When a substitutional iridium impurity at the nickel site (Ir_Ni) in a sheet of NiS2 (site fraction 1/8) is calculated with hybrid DFT (HSE06) (remark: doubtful: it includes the strain energy of another functional's geometry), the substitutional energy is 1.77 eV. When a substitutional aluminum impurity at the germanium site (Al_Ge) (next to 1 S) in Ge2STe (Pmc21) (site fraction 1/16) is calculated with DFT (r2SCAN) (remark: doubtful: it includes the strain energy of another functional's geometry), the substitutional energy is -0.28 eV. When a substitutional lead impurity at the indium site (Pb_In) (4-fold site) in Sr2Zn4In3Ge (C222) (site fraction 1/9) is calculated with PET-MAD-S 1.6 (machine-learned potential), the substitutional energy is 0.24 eV. When a substitutional gallium impurity at the aluminum site (Ga_Al) (3-fold site) in LaRhAl5 (P4/mmm) (site fraction 1/20) is calculated with PET-MAD-S 1.6 (machine-learned potential), the substitutional energy is 0.03 eV. When a substitutional bromine impurity at the tellurium site (Br_Te) in 1T-HfTe2 (P-3m1) (site fraction 1/18) is calculated with rev-vdW-DF2, the substitutional energy is -0.83 eV. When a substitutional iron impurity at the aluminum site (Fe_Al) (next to 1 Al and 4 Au) in Ba2Au2Al6Si3 (I4mm) (site fraction 1/12) is calculated with DFT-PBEsol, the substitutional energy is 1.93 eV. When a substitutional silver impurity at the indium site (Ag_In) in InSn3 (I4/mmm) (site fraction 1/9) is calculated with hybrid DFT (HSE06), the substitutional energy is 0.20 eV. We ran hybrid DFT (HSE06) on W substituting for Hf in Hf2ZrTiN4 (R-3m) (1 in 8) and found that its substitutional energy is 3.74 eV. When a substitutional zinc impurity at the aluminum site (Zn_Al) (site 3 of 3) in SrAl12 (C2/m) (site fraction 1/24) is calculated with BEEF-vdW (remark: doubtful: it includes the strain energy of another functional's geometry), the substitutional energy is -0.02 eV. When a substitutional iron impurity at the rhodium site (Fe_Rh) in Hf3RhCu2Al3 (P31m) (site fraction 1/6) is calculated with DFT-PBEsol, the substitutional energy is 1.46 eV. We ran DFT-PBEsol on Pb substituting for Sr in Sr2AuBiO6 (C2/m) (1 in 10) and found that its substitutional energy is 4.04 eV. We ran r2SCAN+rVV10 on a substitutional platinum impurity at the rhodium site (Pt_Rh) in LuRh2 Laves phase (site fraction 1/16) and found that its substitutional energy is -0.61 eV. When a substitutional copper impurity at the zinc site (Cu_Zn) (next to 4 Se) in Hg4Zn2Se3Te3 (P3m1) (site fraction 1/6) is calculated with optB88-vdW (remark: doubtful: it includes the strain energy of another functional's geometry), the substitutional energy is 1.48 eV. We ran DFT (r2SCAN) on a substitutional zinc impurity at the gallium site (Zn_Ga) in Ba3Ga2Ge2 (Immm) (site fraction 1/10) and found that its substitutional energy is 0.46 eV. When Cd substituting for Sb in Ti10Al3Sb3 (P-62m) (1 in 6) is calculated with DFT-PBEsol, the substitutional energy is 2.10 eV. We ran WC on Br substituting for Te (3-fold site) in Mo3Te4 (R-3) (1 in 16) (remark: doubtful: it includes the strain energy of another functional's geometry) and found that its substitutional energy is -0.74 eV. When a substitutional antimony impurity at the mercury site (Sb_Hg) (site 1 of 2) in MgHgSe2 (P1) (site fraction 1/8) is calculated with OFR2 (remark: doubtful: it includes the strain energy of another functional's geometry), the substitutional energy is 1.17 eV. We ran MS1 on a substitutional cadmium impurity at the magnesium site (Cd_Mg) (next to 4 In and 8 Mg) in Mg6InAl (P4/mmm) (site fraction 1/24) (remark: doubtful: it includes the strain energy of another functional's geometry) and found that its substitutional energy is -0.11 eV. We ran vdW-DF-C09 on a substitutional chromium impurity at the aluminum site (Cr_Al) in NiAl2O4 (I41/amd) (site fraction 1/8) (remark: doubtful: it includes the strain energy of another functional's geometry) and found that its substitutional energy is 2.85 eV. When a substitutional hafnium impurity at the niobium site (Hf_Nb) in double perovskite Sr2AlNbO6 (site fraction 1/4) is calculated with DFT (r2SCAN), the substitutional energy is 0.56 eV. When a substitutional nickel impurity at the copper site (Ni_Cu) in La2Pd3CuAl4 (P-4m2) (site fraction 1/4) is calculated with DFT (r2SCAN), the substitutional energy is -0.26 eV. When Nb substituting for Ta in TaIrSi (Pnma) (1 in 8) is calculated with hybrid DFT (HSE06) (remark: doubtful: it includes the strain energy of another functional's geometry), the substitutional energy is -0.16 eV. When a substitutional molybdenum impurity at the gallium site (Mo_Ga) in rhombohedral LaGaO3 (R-3c) (site fraction 1/8) is calculated with vdW-DF2 (remark: doubtful: it includes the strain energy of another functional's geometry), the substitutional energy is 0.15 eV. When a substitutional cadmium impurity at the gold site (Cd_Au) in CaPd2Au4 (I4/mmm) (site fraction 1/16) is calculated with TM (remark: doubtful: it includes the strain energy of another functional's geometry), the substitutional energy is -0.27 eV.